DFT results

amorphous ternary oxide containing indium and gallium in a mole ratio of 1 to 5, O atom (bonded to 3 Ga; 3.25 Å from the defect) at an O vacancy (charge 0; the missing O was bonded to 1 In and 2 Ga; nearest metals Ga at 1.4 Å, In at 2.0 Å, Ga at 2.7 Å, Ga at 2.9 Å and Ga at 3.3 Å) by r²SCAN (remark: not checked against measurements; a learned potential made the glass; with the core hole its sign may differ) -> O 1s binding energy shift without final-state effects, relative to the O average in the defect-free film 0.27 eV, initial-state O 1s core-level binding energy shift relative to the same atom in the defect-free structure 0.00 eV
non-crystalline In–Ga–Zn oxide with [In]:[Ga]:[Zn] = 2:1:3, O atom (bonded to 1 In, 1 Ga and 2 Zn; 3.46 Å from the defect) at interstitial H (charge -1; as H on metal; nearest metals Zn at 1.6 Å, Zn at 1.7 Å, Zn at 2.8 Å, Zn at 2.8 Å and Ga at 3.0 Å) by r²SCAN (remark: not checked against measurements; a learned potential made the glass; usually not the lowest form at this charge; without the cell's charged background, about 0.2 eV higher per unit of positive charge; with the core hole its sign may differ) -> O 1s binding energy shift without final-state effects, relative to the O average in the defect-free film 0.23 eV, initial-state O 1s core-level binding energy shift relative to the same atom in the defect-free structure -0.33 eV
amorphous ternary oxide containing indium and gallium in a mole ratio of 2 to 1, O atom (bonded to 3 Ga; 2.60 Å from the defect) at an O vacancy (charge 0; the missing O was bonded to 2 In and 2 Ga; nearest metals Ga at 1.6 Å, Ga at 1.7 Å, In at 2.6 Å, In at 2.8 Å and Ga at 3.4 Å) by r²SCAN (remark: not checked against measurements; a learned potential made the glass; includes a lasting rearrangement of the glass; with the core hole its sign may differ) -> O 1s binding energy shift without final-state effects, relative to the O average in the defect-free film 0.47 eV, initial-state O 1s core-level binding energy shift relative to the same atom in the defect-free structure 0.06 eV
amorphous In-Zn oxide (In:Zn = 5:1), O atom (bonded to 3 In and 1 Zn; 2.85 Å from the defect) at an O vacancy holding two H (charge 0; as two H on metals; the missing O was bonded to 2 In and 1 Zn; nearest metals Zn at 1.9 Å, In at 2.2 Å, In at 2.4 Å, Zn at 3.2 Å and In at 3.4 Å) by r²SCAN (remark: not checked against measurements; a learned potential made the glass; the structure isn't a minimum in HSE06; with the core hole its sign may differ) -> O 1s binding energy shift without final-state effects, relative to the O average in the defect-free film 0.45 eV, initial-state O 1s core-level binding energy shift relative to the same atom in the defect-free structure 0.10 eV
non-crystalline In–Ga–Zn oxide with [In]:[Ga]:[Zn] = 3:1:1, O atom (bonded to 3 In and 1 Ga; 2.68 Å from the defect) at an O vacancy holding two H (charge 0; as two H on metals; the missing O was bonded to 4 In; nearest metals In at 2.1 Å, In at 2.2 Å, In at 2.4 Å, In at 2.6 Å and In at 3.8 Å) by r²SCAN (remark: not checked against measurements; a learned potential made the glass; the structure isn't a minimum in HSE06; with the core hole its sign may differ) -> O 1s binding energy shift without final-state effects, relative to the O average in the defect-free film 0.66 eV, initial-state O 1s core-level binding energy shift relative to the same atom in the defect-free structure 0.21 eV
non-crystalline In–Ga–Zn oxide with [In]:[Ga]:[Zn] = 5:1:3, O atom (neighbours Zn at 1.88 Å (which has 3 O), Zn at 2.05 Å (5 O), In at 2.07 Å (4 O); H at 2.26 Å; 2.26 Å from the defect) at an O vacancy with one H 3.8 Å away (charge -1; as H on metal; the missing O was bonded to 1 Ga and 2 Zn; the metals nearest to the vacant site are In at 1.6 Å, In at 1.8 Å, Zn at 1.9 Å, Zn at 3.5 Å and In at 3.6 Å) by r²SCAN (remark: not checked against measurements; a learned potential made the glass; it may ionize in a larger cell; metals trap two of the electrons, and in HSE06 such forms are almost never as stable as charge +1; without the cell's charged background, about 0.2 eV higher per unit of positive charge; with the core hole its sign may differ) -> O 1s binding energy shift without final-state effects, relative to the O average in the defect-free film -0.95 eV, initial-state O 1s core-level binding energy shift relative to the same atom in the defect-free structure -0.82 eV
non-crystalline In–Ga–Zn oxide with [In]:[Ga]:[Zn] = 1:4:1, O atom (bonded to 3 Ga; 3.95 Å from the defect) at an O vacancy (charge +2; the missing O was bonded to 2 Ga and 1 Zn; nearest metals Ga at 1.6 Å, Ga at 2.4 Å, Zn at 2.7 Å, Ga at 3.0 Å and Ga at 3.5 Å) by r²SCAN (remark: not checked against measurements; a learned potential made the glass; includes a lasting rearrangement of the glass; without the cell's charged background, about 0.2 eV higher per unit of positive charge; with the core hole its sign may differ) -> O 1s binding energy shift without final-state effects, relative to the O average in the defect-free film 0.54 eV, initial-state O 1s core-level binding energy shift relative to the same atom in the defect-free structure 0.65 eV
non-crystalline In–Ga–Zn oxide with [In]:[Ga]:[Zn] = 1:2:1, O atom (bonded to 2 In and 2 Ga; 2.81 Å from the defect) at interstitial H (charge -1; as H on metal; nearest metals In at 1.7 Å, Ga at 1.8 Å, Ga at 2.5 Å, Zn at 3.1 Å and Ga at 3.4 Å) by r²SCAN (remark: not checked against measurements; a learned potential made the glass; usually not the lowest form at this charge; includes a lasting rearrangement of the glass; without the cell's charged background, about 0.2 eV higher per unit of positive charge; with the core hole its sign may differ) -> O 1s binding energy shift without final-state effects, relative to the O average in the defect-free film -0.42 eV, initial-state O 1s core-level binding energy shift relative to the same atom in the defect-free structure -0.01 eV
amorphous ternary oxide containing indium and zinc in a mole ratio of 1 to 2, O atom (bonded to 2 In and 2 Zn; 3.29 Å from the defect) at interstitial H (charge -1; as H on metal; nearest metals Zn at 1.6 Å, Zn at 1.7 Å, Zn at 3.2 Å, Zn at 3.2 Å and Zn at 3.2 Å) by r²SCAN (remark: not checked against measurements; a learned potential made the glass; usually not the lowest form at this charge; without the cell's charged background, about 0.2 eV higher per unit of positive charge; with the core hole its sign may differ) -> O 1s binding energy shift without final-state effects, relative to the O average in the defect-free film -0.17 eV, initial-state O 1s core-level binding energy shift relative to the same atom in the defect-free structure -0.04 eV
amorphous ternary oxide containing indium and zinc in a mole ratio of 2 to 1, O atom (bonded to 3 In; 1.81 Å from the defect) at interstitial H (charge +1; as a hydroxyl; nearest metals Zn at 2.4 Å, In at 2.6 Å, In at 2.8 Å, In at 2.9 Å and In at 3.0 Å) by r²SCAN (remark: not checked against measurements; a learned potential made the glass; the structure isn't a minimum in HSE06; without the cell's charged background, about 0.2 eV higher per unit of positive charge; with the core hole its sign may differ) -> O 1s binding energy shift without final-state effects, relative to the O average in the defect-free film 0.66 eV, initial-state O 1s core-level binding energy shift relative to the same atom in the defect-free structure 0.48 eV
amorphous In-Ga oxide (In:Ga = 1:2), O atom (bonded to 4 In; to 3 In without the defect; 3.28 Å from the defect) at an O vacancy (charge +2; the missing O was bonded to 2 In and 1 Ga; nearest metals Ga at 2.2 Å, In at 2.5 Å, Ga at 2.5 Å, In at 2.9 Å and In at 3.5 Å) by r²SCAN (remark: not checked against measurements; a learned potential made the glass; without the cell's charged background, about 0.2 eV higher per unit of positive charge; with the core hole its sign may differ) -> O 1s binding energy shift without final-state effects, relative to the O average in the defect-free film -0.10 eV, initial-state O 1s core-level binding energy shift relative to the same atom in the defect-free structure 0.23 eV
non-crystalline In–Ga–Zn oxide with [In]:[Ga]:[Zn] = 2:3:1, O atom (bonded to 2 In and 2 Ga; 3.51 Å from the defect) at interstitial H (charge +1; as a hydroxyl; nearest metals Ga at 2.5 Å, Ga at 2.6 Å, Ga at 2.6 Å, Zn at 2.7 Å and In at 2.8 Å) by r²SCAN (remark: not checked against measurements; a learned potential made the glass; without the cell's charged background, about 0.2 eV higher per unit of positive charge; with the core hole its sign may differ) -> O 1s binding energy shift without final-state effects, relative to the O average in the defect-free film 0.06 eV, initial-state O 1s core-level binding energy shift relative to the same atom in the defect-free structure 0.12 eV
amorphous ternary oxide containing indium and zinc in a mole ratio of 1 to 5, O atom (bonded to 4 Zn; 3.29 Å from the defect) at interstitial H (charge +1; as a hydroxyl; nearest metals Zn at 2.3 Å, Zn at 2.3 Å, Zn at 2.6 Å, Zn at 2.6 Å and Zn at 2.7 Å) by r²SCAN (remark: not checked against measurements; a learned potential made the glass; without the cell's charged background, about 0.2 eV higher per unit of positive charge; with the core hole its sign may differ) -> O 1s binding energy shift without final-state effects, relative to the O average in the defect-free film 0.20 eV, initial-state O 1s core-level binding energy shift relative to the same atom in the defect-free structure -0.09 eV
amorphous ternary oxide containing indium and zinc in a mole ratio of 1 to 3, O atom (bonded to 2 In and 3 Zn; to 2 In and 2 Zn without the defect; 3.81 Å from the defect) at an O vacancy with one H 2.1 Å away (charge -1; as H on metal; the missing O was bonded to 2 In and 2 Zn; the metals nearest to the vacant site are Zn at 1.7 Å, In at 2.0 Å, Zn at 2.3 Å, In at 2.6 Å and Zn at 2.6 Å) by r²SCAN (remark: not checked against measurements; a learned potential made the glass; it may ionize in a larger cell; metals trap two of the electrons, and in HSE06 such forms are almost never as stable as charge +1; without the cell's charged background, about 0.2 eV higher per unit of positive charge; with the core hole its sign may differ) -> O 1s binding energy shift without final-state effects, relative to the O average in the defect-free film 0.50 eV, initial-state O 1s core-level binding energy shift relative to the same atom in the defect-free structure 0.10 eV
amorphous ternary oxide containing gallium and zinc in a mole ratio of 1 to 1, O atom (bonded to 1 Ga and 2 Zn; 3.67 Å from the defect) at an O vacancy (charge +2; the missing O was bonded to 4 Zn; nearest metals Zn at 1.8 Å, Zn at 2.1 Å, Zn at 2.4 Å, Zn at 2.5 Å and Ga at 3.0 Å) by r²SCAN (remark: not checked against measurements; a learned potential made the glass; without the cell's charged background, about 0.2 eV higher per unit of positive charge; with the core hole its sign may differ) -> O 1s binding energy shift without final-state effects, relative to the O average in the defect-free film -0.28 eV, initial-state O 1s core-level binding energy shift relative to the same atom in the defect-free structure -0.14 eV
amorphous Ga-Zn oxide (Ga:Zn = 1:5), O atom (bonded to 2 Ga and 1 Zn; 2.88 Å from the defect) at an O vacancy holding one H (charge +1; as H on metal; the missing O was bonded to 2 Ga and 1 Zn; nearest metals Ga at 1.9 Å, Ga at 2.0 Å, Zn at 2.6 Å, Zn at 3.0 Å and Zn at 3.4 Å) by r²SCAN (remark: not checked against measurements; a learned potential made the glass; without the cell's charged background, about 0.2 eV higher per unit of positive charge; with the core hole its sign may differ) -> O 1s binding energy shift without final-state effects, relative to the O average in the defect-free film 0.43 eV, initial-state O 1s core-level binding energy shift relative to the same atom in the defect-free structure 0.30 eV